crystal  space group  system  method  remark  surface energy γ [J/m2]
Br5 Fr2 Na3  C2/m, no. 12  (010) surface plane, 9.3 Å film  rMS-RPBEl  doubtful: it includes the strain energy of another functional's geometry  0.12
HfZrN2  Pmmn  (001) surface, 16.3 Å film  r2SCAN+D3(BJ)  -  2.56
ordered NbW0.5Mo1.5  Cmmm, no. 65  (010) surface plane, 20.2 Å film  HISS  doubtful: it includes the strain energy of another functional's geometry  3.37
Au1 Pd4  Immm, no. 71  (001) surface plane, 6.9 Å film  SevenNet-0 (machine-learned potential)  -  1.57
Rh1 Sn1 Te1  P2_1/c, no. 14  (100) surface plane, 11.8 Å film  r2SCAN+rVV10  -  0.92
In3 S2 Se2  C2/m, no. 12  (110) surface plane, 11.1 Å film  r2SCAN+rVV10  -  0.61
Au1 Pd8 Zn2  C2/m, no. 12  (001) surface plane, 17.8 Å film  PET-OMat-S (machine-learned potential)  -  1.49
Cl6 Cs2 Th1  Fm-3m, no. 225  (111) surface plane, 18.5 Å film  MACE-MPA-0 (machine-learned potential)  -  0.05
Cd1 Hg2 Se2 Te1  Cmc2_1, no. 36  (110) surface plane, 19.8 Å film  HSE06  doubtful: it includes the strain energy of another functional's geometry  0.16
Br6 Se1 Tl2  I4/m, no. 87  (101) surface plane, 17.7 Å film  LDA  doubtful: it includes the strain energy of another functional's geometry  0.10
InGa4P4Sb  Imm2  (100) surface, 7.9 Å film  r2SCAN  -  0.67
As1 S1 U1  I4/mmm, no. 139  (100) surface plane, 7.6 Å film  LDA  -  1.20
B2 Co3 Mn1  Fmm2, no. 42  (110) surface plane, 7.2 Å film  r2SCAN  -  2.61
Ir1 Rh4  I4/m, no. 87  (110) surface plane, 12.7 Å film  LDA  doubtful: it includes the strain energy of another functional's geometry  3.42
Fe1 Ta5  P4/mmm, no. 123  (110) surface plane, 6.7 Å film  PBEsol  -  2.76
Nb3 Ru1  Cmcm, no. 63  (001) surface plane, 9.0 Å film  PBEsol  -  2.65
K1 Se2 V1  P6_3/mmc, no. 194  (11-20) surface plane, 6.9 Å film  optPBE-vdW  doubtful: it includes the strain energy of another functional's geometry  0.48
As2 In2 O1 Rb2  C2/m, no. 12  (010) surface plane, 8.6 Å film  HSE06  -  0.50
BaAuSn  P-6m2  (11-20) surface, 7.3 Å film  WC  doubtful: it includes the strain energy of another functional's geometry  0.88
Ba2Mg6In  C2/m  (100) surface, 5.3 Å film  PBEsol  -  0.55
ε-In2S3  -  (11-20) surface plane, 13.1 Å film  optPBE-vdW  -  0.59
Mg5 Ni1 Pd4  P4/mmm, no. 123  (101) surface plane, 11.8 Å film  HSE06  doubtful: it includes the strain energy of another functional's geometry  1.47
C2 N2 Nb3 Ti1  I4/mmm, no. 139  (100) surface plane, 10.9 Å film  r2SCAN  -  1.46
Mo5 Ta3  I4/mmm, no. 139  (100) surface plane, 9.0 Å film  HSE06  doubtful: it includes the strain energy of another functional's geometry  3.09